Calculated properties

## rhombohedral ScTiN2 [No. 166], dilute Li solute
DFT (r2SCAN) results
dissolution energy of lithium: -1.21 eV
enthalpy of dissolution per Li atom at saturation: 0.26 eV
Li-induced volume change per dopant atom: -3.3 Å³